tetragonal Au$_{3}$VTe$_{4}$ in P$\bar{4}$2m, tetragonal; DFT-PBEsol; volume 25.9 Å³ per atom
Re3Ir in Pm-3m, on the lattice of Mn3Ir; rSCAN; density of states within about 0.2 eV of the Fermi level 0.736 states/eV per atom; mean Fermi velocity 5.552 10⁵ m/s
MnFeZrGe2 in I-4m2; DFT-PBEsol; density of states within about 0.2 eV of the Fermi level 0.645 states/eV per atom; spin polarisation near the Fermi level -28.93 %; largest spin moment on one atom 2.332 μB
rhombohedral CoAgNi$_{5}$ in R3m, rhombohedral; DFT-PBEsol; volume 11.4 Å³ per atom
tetragonal CaTiPt$_{6}$ in P4/mmm, tetragonal; DFT (LDA) (remark: doubtful: it includes the strain energy of another functional's geometry); formation energy -0.78 eV per atom
Bi3SbS2Te4 in R3m; HSE06+D3(BJ); calculated smallest direct gap 0.982 eV
rhombohedral BaAl$_{2}$ZrO$_{6}$ in R32, rhombohedral; DFT-r2SCAN; lattice constant a 5.344 Å; lattice constant c 13.14 Å; density 5.804 g/cm³; mean distance to the nearest neighbour 1.995 Å; shortest distance from Al to its first shell of neighbours 1.866 Å; longest distance from Al to its first shell of neighbours 2.017 Å
cubic MgScPdNi in F$\bar{4}$3m, cubic; DFT-HSE06; calculated band gap 0.00 eV
orthorhombic TiSe$_{2}$ in Pnma, orthorhombic; PET-MAD-S 1.6 (machine-learned potential) (remark: doubtful: it includes the strain energy of another functional's geometry); formation energy -1.23 eV per atom
Y2H2FBr3 in P3m1; MVS; hole mass (harmonic mean over directions) 1.970 m_e
cubic MoTlCl$_{6}$ in Fm$\bar{3}$m, cubic; WC; net magnetic moment 0.12 μB per atom
orthorhombic Ti$_{3}$MoAl$_{2}$ in Cmmm, orthorhombic; DFT-r2SCAN; elastic Debye temperature 480.6 K
epsilon-FeSi in P2$_{1}$3, cubic, under biaxial strain of -4.5% in the (110) plane; DFT (LDA) (remark: doubtful: the pseudopotential, basis or grid may have caused an error); reflectance at 589 nm 40.69 %; refractive index at 589 nm 3.766; extinction coefficient at 589 nm 1.638; refractive index at 193 nm 3.590; extinction coefficient at 193 nm 1.708
CaCdCu4O6 in Pmm2, +1% biaxial strain in the (001) plane, other dimensions held; vdW-DF3-opt1; density of states within about 0.4 eV of the Fermi level 0.293 states/eV per atom
tetragonal Ta$_{3}$Ti$_{3}$In$_{2}$ in I4mm, tetragonal; r²SCAN+SOC; formation energy -0.15 eV per atom
VPtSe4 in C2/m; rMGGAC; density of states within about 0.2 eV of the Fermi level 0.417 states/eV per atom; spin polarisation near the Fermi level 65.77 %; largest spin moment on one atom 1.613 μB